First-principles data

Calculations on a surface Ga atom (bonded to H and 3 O; 1.0 Å below the adsorbate-free surface's top heavy atom) beside reacted SiH(NMe2)3 (split into C6H18N3Si (on O) and H (on Ga)) on amorphous InGaZnO4 surface with OH at an areal density of 6.9 nm⁻² (coverage 0.86 per nm²) with r²SCAN ΔSCF on r²SCAN+rVV10 geometries (remark: its lab check passed, but had no case like this; one small patch, and a learned potential made the glass; the surface is metastable, as it has a lower form; its calibration, in a metal, may not carry over; other products may be lower) yield a Ga 2p3/2 BE (vs. E_vac of the adsorbate-free surface, one-point calibration to experiment) of 1121.97 eV.